a single copper atom on the (100) face of iridium was studied in r2SCAN+rVV10 (remark: this method missed its lab check on metal adatoms), where its energy of adsorption from the free atom (negative for stable adsorption) equals -4.459 eV.
a single Cu adatom on Mo(110) with Co in a quarter of its top layer was studied in PBEsol (remark: the same calculation in r2SCAN+rVV10 missed its lab check on metal adatoms; the added element's arrangement is assumed), where its energy of adsorption from the free atom (negative for stable adsorption) equals -3.919 eV.
a single Co adatom on Cu(100) with Ni in a quarter of its top layer was studied in r2SCAN+rVV10 (remark: this method missed its lab check on metal adatoms; the added element's arrangement is assumed), where its energy of adsorption from the free atom (negative for stable adsorption) equals -3.648 eV.
a single Cu_ad on W(110) + 0.5 ML O (2×1 adlayer in 3-fold hollows) was studied in r2SCAN+rVV10 (remark: this method missed its lab check on metal adatoms), where its energy of adsorption from the free atom (negative for stable adsorption) equals -3.186 eV.
Within r2SCAN+rVV10, an isolated Mn adatom on H-covered Ru(0001) (1 ML H, fcc sites) (remark: this method missed its lab check on metal adatoms) is found to have an energy of adsorption from the free atom (negative for stable adsorption) of -2.620 eV.
a single Co adatom on one layer of pseudomorphic Ag on Pt(111) was studied in RPBE (remark: the same calculation in r2SCAN+rVV10 missed its lab check on metal adatoms; the added element's arrangement is assumed), where its energy of adsorption from the free atom (negative for stable adsorption) equals -2.040 eV.
Within r2SCAN+rVV10, a single Mo adatom on Co(0001) with Cu in a quarter of its top layer (remark: this method missed its lab check on metal adatoms; functionals disagree on its spin; the added element's arrangement is assumed) is found to have an energy of adsorption from the free atom (negative for stable adsorption) of -3.277 eV.
a single hydrogen atom on the (111) face of silver was studied in RPBE (remark: not checked against measurements), where its energy of adsorption from the free atom (negative for stable adsorption) equals -1.910 eV.
Within r2SCAN+rVV10, a single Ru adatom on Ta(110) with Bi in a quarter of its top layer (remark: this method missed its lab check on metal adatoms; a lower site may have been missed; the adatom is metastable, as it's lower once it enters or rearranges the surface; probably depends on the cell's size; the added element's arrangement is assumed) is found to have an energy of adsorption from the free atom (negative for stable adsorption) of -6.306 eV.
Within PBEsol, one Mn adatom on Si(111):H (one H on each surface Si) (remark: the same calculation in r2SCAN+rVV10 missed its lab check on metal adatoms; the adatom is metastable, as it's lower once it enters or rearranges the surface) is found to have an energy of adsorption from the free atom (negative for stable adsorption) of -1.934 eV.